DFT results

1. Cd2SSe (Cm), Cm chemical order, 56% hetero-pairs: r2SCAN relative energy vs. the Cm ordering with 44% heteroatomic pairs -1.676 meV atom⁻¹